First-principles data

When BiSb (bismuth antimonide) (space group R-3m) is calculated with r2SCAN+rVV10, from the optical spectrum, the Drude plasma energy ħω_p is 2.10 eV.

We ran r2SCAN, from the optical spectrum on B2 RuSc (space group Pm-3m) and found that its Drude plasma energy ħω_p is 7.58 eV.

We ran r2SCAN+rVV10, from the optical spectrum on the zirconium nitride Zr4N5 (space group C2/m) and found that its Drude plasma energy ħω_p is 2.80 eV.

When intermetallic LiPtCd2 (space group Fm-3m) is calculated with r2SCAN, from the optical spectrum, the Drude plasma energy ħω_p is 7.73 eV.

We ran r2SCAN, from the optical spectrum on YB12 (yttrium dodecaboride) (space group Fm-3m) (wavelength: 633, thickness: 10) and found that its Drude plasma energy ħω_p is 5.36 eV.

We ran r2SCAN, from the optical spectrum on the magnesium silver antimonide Mg5Ag3Sb (space group P6_3/mcm) and found that its Drude plasma energy ħω_p is 5.28 eV.

We ran r2SCAN, from the optical spectrum on HfGa2-type Al2Ti and found that its Drude plasma energy ħω_p is 3.40 eV.

We ran r2SCAN+rVV10, from the optical spectrum on CInZr2 MAX phase and found that its Drude plasma energy ħω_p is 3.86 eV.

When C2SY2 (space group C2/m) is calculated with r2SCAN+rVV10, from the optical spectrum, the Drude plasma energy ħω_p is 4.73 eV.

When intermetallic CsSn5 (space group P6/mmm) is calculated with r2SCAN+rVV10, from the optical spectrum, the Drude plasma energy ħω_p is 6.24 eV.

When intermetallic Mg2AgGa (space group Fm-3m) is calculated with r2SCAN, from the optical spectrum, the Drude plasma energy ħω_p is 7.68 eV.

We ran r2SCAN, from the optical spectrum on the sodium gallium nitride Na8Ga26N25 (space group P3m1) (wavelength: 1064, thickness: 10) and found that its Drude plasma energy ħω_p is 2.43 eV.

We ran r2SCAN, from the optical spectrum on AcSTe3 (space group P4/nmm) (wavelength: 633, thickness: 10) and found that its Drude plasma energy ħω_p is 6.53 eV.

When intermetallic Zr2PtGa2 (space group P4/mbm) is calculated with r2SCAN, from the optical spectrum, the Drude plasma energy ħω_p is 2.33 eV.

We ran r2SCAN, from the optical spectrum on Th2SiP (space group R-3m) and found that its Drude plasma energy ħω_p is 4.11 eV.

When the niobium molybdenum sulfide NbMoS4 (space group P-6m2) is calculated with r2SCAN, from the optical spectrum, the Drude plasma energy ħω_p is 2.21 eV.